Calculated properties

monoclinic zirconium oxide (P21/c, #14), Al-on-Zr substitution paired with a N-on-O substitution, charge +3, spin 1/2, on the O site with 3 Zr at a mean 2.09 Å, about C1 symmetry, nucleus: Zr with 6 O at 2.01 to 2.28 Å and 1 N at 2.86 Å, 2.86 Å from the atom with the most spin | HSE06 (remark: the isotropic part is numerically unsure by about 3 MHz; the isotropic part lacks core polarization) | a_iso(⁹¹Zr) 4.21 MHz
gas-phase oxidative addition Mo(EtCp)2 + H2 → MoH2(EtCp)2 | transition-state theory with Eckart tunneling on PW6B95-D3(BJ)//ωB97X-D3(BJ) (remark: the same calculation in ωB97M-V missed its lab check on rates; needs a change of spin, so may be far slower; may be far slower at low pressure; a path in another spin may be far faster) | log10 of the triplet-channel high-pressure limiting rate coefficient in cm³ molecule⁻¹ s⁻¹ at 100 °C -22.2 | log10 of the triplet-channel high-pressure limiting rate coefficient in cm³ molecule⁻¹ s⁻¹ at 200 °C -19.9 | log10 of the triplet-channel high-pressure limiting rate coefficient in cm³ molecule⁻¹ s⁻¹ at 300 °C -18.3 | log10 of the triplet-channel high-pressure limiting rate coefficient in cm³ molecule⁻¹ s⁻¹ at 400 °C -17.3
amorphous Ga-Zn-O with Ga:Zn = 2:1, Zn atom (bonded to 4 O; 3.10 Å from the defect) at an O vacancy (charge +2; the missing O was bonded to 2 Ga and 1 Zn; nearest metals Ga at 2.3 Å, Ga at 2.5 Å, Ga at 2.6 Å, Zn at 3.1 Å and Ga at 3.4 Å) | r2SCAN (remark: such values missed their lab check; a learned potential made the glass) | ⁶⁷Zn quadrupole coupling constant (C_Q) 20.6 MHz | electric field gradient asymmetry parameter 0.63
OH-terminated amorphous InGaZnO4 (6.9 OH nm⁻²), O atom (in C3H7AlO; bonded to C and Al, and to Ga of the surface) of the adsorbed product of the step O-H* + O-AlMe(OiPr)* → (O)2Al(OiPr)* + CH4 (earlier: AlMe2(OiPr) monomer binds at O-H and loses Me as CH4), coverage 0.86 per nm² | PBEsol ΔSCF on r2SCAN+rVV10 geometries (remark: its lab check passed, but had no case like this; one small patch, and a learned potential made the glass; the surface is metastable, as it has a lower form; the product may have lower forms) | O 1s binding energy (referenced to the vacuum level of the adsorbate-free surface, calibrated to one measured line) 537.03 eV | O 1s CLS relative to the substrate component 2.39 eV
non-crystalline In–Ga–Zn oxide with [In]:[Ga]:[Zn] = 1:4:1, Zn atom (bonded to 4 O; 2.76 Å from the defect) at an O vacancy (charge 0; the missing O was bonded to 3 Ga; nearest metals Ga at 2.2 Å, Ga at 2.3 Å, Ga at 2.3 Å, Zn at 2.8 Å and Ga at 3.1 Å) | LAK on r2SCAN geometries (remark: such values missed their lab check; a learned potential made the glass; includes a lasting rearrangement of the glass) | ⁶⁷Zn quadrupole coupling constant (C_Q) 21.4 MHz
BiSbTe3 (P2/m), interstitial Zn, an ordered alloy | r2SCAN+rVV10 with HSE06 band edges (remark: an unsure finite-size correction; a lower state may be missing; spin-orbit coupling matters here, and is left out; this method missed its lab check) | (+2/0) CTL above the VBM 0.39 eV | (+2/0) CTL below the CBM 0.22 eV
HBr adsorbate on Si(111) with a complete Si–OH termination layer, coverage 0.87 per nm², intact | rev-vdW-DF2//r2SCAN+rVV10 (remark: not checked against measurements; an idealized termination; at best metastable, as a reacted form is lower in r2SCAN+rVV10) | E_slab+ads − E_slab − E_ads,free -0.21 eV
SiMe3(NMe2) adsorbed on bare 4H-SiC(11-20), coverage 0.93 per nm², intact | r2SCAN+rVV10 (remark: at best metastable, as a reacted form is lower in r2SCAN+rVV10) | E_def(surface) 0.48 eV | adsorbate preparation energy 0.62 eV | ΔE_int of the deformed adsorbate and slab -2.87 eV | nonlocal vdW term of the adsorption energy -0.60 eV